{"compound": "rhombohedral ordered Sr1.5Ca0.5NBr", "space_group": "R-3m", "method": "r2SCAN+D3(BJ)", "remark": "doubtful", "reciprocal of the direction-averaged inverse hole effective mass [m₀]": 2.424}
{"compound": "PbMgSSe", "space_group": "R3m", "method": "r²SCAN", "reciprocal of the direction-averaged inverse hole effective mass [m₀]": 0.319}
{"compound": "rhombohedral RbK2Cu3P2 (rubidium potassium copper phosphide)", "space_group": "R-3m", "method": "r2SCAN+D4", "reciprocal of the direction-averaged inverse hole effective mass [m₀]": 0.783, "maximum phonon frequency at Γ (simulation cell) [cm-1]": 372.4}
{"compound": "Al2CO", "space_group": "P-4m2", "method": "r²SCAN", "reciprocal of the direction-averaged inverse hole effective mass [m₀]": 0.698}
{"compound": "tetragonal Ca3AsFBr2", "space_group": "P4/mmm", "method": "PBEsol", "reciprocal of the direction-averaged inverse hole effective mass [m₀]": 0.319, "Voigt–Reuss–Hill shear modulus [GPa]": 26.18, "polycrystalline Young's modulus (Hill) [GPa]": 64.44, "elastic tensor component C11 [GPa]": 98.58, "elastic tensor component C12 [GPa]": 16.24}
{"compound": "tetragonal Li2ZnGeTe4", "space_group": "I-42m", "method": "r2SCAN+SOC", "reciprocal of the direction-averaged inverse hole effective mass [m₀]": 0.271}
{"compound": "trigonal HfPt2S3Se3", "space_group": "P3m1", "method": "rVV10", "remark": "doubtful: the gap is so narrow that the bands may be inverted", "reciprocal of the direction-averaged inverse hole effective mass [m₀]": 0.580}
{"compound": "monoclinic ordered Mg0.6Hg0.4Se0.6Te0.4", "space_group": "Cm", "method": "LDA", "remark": "doubtful: the gap is so narrow that the bands may be inverted", "reciprocal of the direction-averaged inverse hole effective mass [m₀]": 0.388}
{"compound": "K4TeSe", "space_group": "P4/mmm", "method": "PBEsol", "remark": "doubtful", "reciprocal of the direction-averaged inverse hole effective mass [m₀]": 2.342}
{"compound": "Sr4HfGe3O12", "space_group": "P-1", "method": "PBEsol", "remark": "doubtful", "reciprocal of the direction-averaged inverse hole effective mass [m₀]": 1.246}
{"compound": "Rb3LuBr5Cl", "space_group": "P1", "method": "r2SCAN+D4", "remark": "doubtful", "reciprocal of the direction-averaged inverse hole effective mass [m₀]": 2.555}
{"compound": "BaCuBiTe3", "space_group": "P21/m", "method": "optB88-vdW", "reciprocal of the direction-averaged inverse hole effective mass [m₀]": 0.860}
{"compound": "orthorhombic Sr2CuAgF8 (strontium copper silver fluoride)", "space_group": "Fmmm", "method": "HSE06", "remark": "doubtful", "reciprocal of the direction-averaged inverse hole effective mass [m₀]": 2.306}
{"compound": "tetragonal RbAgH3 (rubidium silver hydride)", "space_group": "I4/mmm", "method": "PBEsol", "reciprocal of the direction-averaged inverse hole effective mass [m₀]": 0.240, "Voigt–Reuss–Hill shear modulus [GPa]": 10.43, "polycrystalline Young's modulus (Hill) [GPa]": 26.21, "elastic tensor component C11 [GPa]": 37.57, "elastic tensor component C12 [GPa]": -1.41}
{"compound": "MgSnSe3", "space_group": "R-3", "method": "GLLB-SC", "reciprocal of the direction-averaged inverse hole effective mass [m₀]": 0.706}
{"compound": "LaScO3", "space_group": "P-6m2", "method": "TASK", "reciprocal of the direction-averaged inverse hole effective mass [m₀]": 1.595}